Computed values

[BEEF-vdW] HfTi2GeO8 (Immm), (010) surface, 9.7 Å film: electron affinity (EA) = 6.02 eV
[HSE12s] double perovskite Y2CoMnO6(010) surface, 5.6 Å thick layer (remark: doubtful: this k-mesh is coarse for a metal): electron affinity (EA) = 4.39 eV